Simulation summary

Compound & Symmetry & Method & Remark & Formation energy per atom [eV atom⁻¹] \\
\hline
scheelite-type YVO4 & I41/a & DFT (PBEsol) & - & -3.07 \\
Mg2ZnCu3 & R-3m & SevenNet-0 (machine-learned potential) & - & -0.17 \\
CoHf₃ & P4/mmm & SevenNet-0 (machine-learned potential) & doubtful: it relaxed to a cell whose proportions differ from the given one's by over 8% & -0.24 \\
PtPdAs₄ & P2₁/c & DFT-LDA & - & -0.46 \\
Pt₃Si₂ & R3̄m & MACE-MPA-0 (machine-learned potential) & - & -0.45 \\
KGeSb & P6₃mc & MACE-MPA-0 (machine-learned potential) & - & -0.27 \\
LaPd2GeSi & I4mm & r2SCAN meta-GGA & - & -0.93 \\
Zn₂Y₂Te & P6̄m2 & optPBE-vdW & - & -0.81 \\
VAgCu₂Te₄ & P4̄2m & r2SCAN meta-GGA & - & -0.28 \\
La₃N₂S & P3̄m1 & PBEsol+D3(BJ) & - & -1.83 \\
ordered CdS₀.₂₅Se₀.₇₅ & P4̄m2 & LAK & doubtful: it includes the strain energy of another functional's geometry & -0.84 \\
Ta₃C₂ & R3̄c & PET-OMAD-S (machine-learned potential) & - & -0.66 \\